DFT results

Compound, Space group, System, Functional, Remark, Result
2H-MoTe2 (P63/mmc) with 6.25% of the Te atoms replaced by F (1.6×10²¹ cm⁻³), -, "bulk, neutral dopants in a periodic supercell, pristine r2SCAN+rVV10 lattice constants, 3m site symmetry, SOC neglected", TASK on r²SCAN+rVV10 geometries, "not checked against measurements; another form is close in energy, and other methods may prefer it; one dopant per cell can't show mixed charge states", number of free carriers per dopant in the host's bands 0.00
Si-H bond breaking by aqueous HF2⁻ etchant on silicon (Si(SiH3)3-H cluster model), -, "no further explicit waters, etchant at 1 mol/L, associative path", B3LYP-D4/C-PCM, this method missed its lab check; with so few waters the barrier may be far off, Gibbs energy rise at 25 °C (between the two points that set ωB97M-V's barrier) 85.0 kJ/mol
B-N bond hydrolysis of B(NH2)(OH)-NHB(NH2)2 (BN cluster model) in water with H3PO4 assistance, -, "associative attack at 1 molar etchant, with 3 more water molecules included explicitly", ωB97M-V/C-PCM//B3LYP-D4, "this method missed its lab check; no saddle was found, so a constrained structure stands in for it", "Gibbs energy of the first transition state relative to the separated reactants (B-O forms, 25 °C) 55.5 kJ/mol"
unsupported 2-cation-layer (010) slab cleaved from ferroelectric o-HfO2 (Pca21), -, "P ∥ c, 2 H2O(ads) per face, 26 Å² cell", HSE06 on r²SCAN+rVV10 geometries, the same calculation in r2SCAN+rVV10 missed its lab check, "surface energy (mean of both faces, relative to the crystal and free H2O at 0 K) -0.1 J/m²"
niobium arsenide, "I41md, no. 109", "mode I cleavage on (001), NbAs structure, interlayer spacing of 1.97 Å at the cleavage plane before separation, one face Nb-terminated and the other As-terminated", r2SCAN meta-GGA, not checked against measurements; r2SCAN probably overstates the clean faces' magnetism, "rigid work of separation (both faces together, unrelaxed) 4.14 J/m²; peak traction (in rigid separation) 29.2 GPa; opening at the peak traction 0.6 Å; rigid work of separation per broken bond 1.55 eV"
a Si dangling bond (backed by two Si and one O) near the interface of SiO2 on Si(001) (model 3), -, "0.7 Å into the Si from interface 2, total charge 0, reaction: Si-H + H′2 → Si-H′ + HH′", r2SCAN meta-GGA, one path at one site in one model; the same calculation in HSE06 missed its lab check, energy of the initial state relative to the neutral passivated site alone and H2 in the gas 0.73 eV; energy of the transition state relative to the neutral passivated site alone and H2 in the gas 2.20 eV
platinum silicide, "Pnma, no. 62", "MnP prototype, b < a < c setting, [010] tensile loading, other stresses relaxed to zero", r2SCAN meta-GGA, "in r2SCAN the structure is unstable, or nearly so, even before it's strained", "transverse strain (along [100], at 15% tensile strain) -2.1 %; transverse strain (along [100], at 16.2% tensile strain) -2.1 %; transverse strain (along [100], at 17.5% tensile strain) -1.7 %"
TiSi2, Fddd, "randomly placed Sn atoms on Si sites, 11.9 per 100 lattice sites, or 18% of the Si sites", DFT (PBEsol), -, typical distance from Sn to the nearest Sn 2.98 Å; typical distance from Sn to the nearest Ti 2.66 Å; typical distance from Sn to the nearest Si 2.68 Å; typical distance from Ti to the nearest Ti 3.16 Å; typical distance from Ti to the nearest Si 2.54 Å; typical distance from Si to the nearest Si 2.53 Å